First-principles data

Crystal  Case  Method  Remark  Isotropic ¹⁷O hyperfine coupling [MHz]  Principal ¹⁷O hyperfine value (smallest in size) [MHz]  Principal ¹⁷O hyperfine value (middle in size) [MHz]  Principal ¹⁷O hyperfine value (largest in size) [MHz]
low-density a-InGaZnO₄ model with ρ = 4.75 g·cm⁻³  O atom (neighbours Zn at 1.85 Å (which has 3 O), Zn at 1.91 Å (4 O), In at 2.17 Å (5 O); 2.7 Å from the defect) with the most spin in its sphere at interstitial H (charge 0; as H on metal; nearest metals Zn at 1.7 Å, Ga at 2.0 Å, Zn at 3.3 Å, Zn at 3.7 Å and In at 3.7 Å)  HSE06 on r²SCAN geometries  a learned potential made the glass; the structure isn't a minimum in HSE06; this form is never the stable one in HSE06  -27.0  21.0  22.0  -123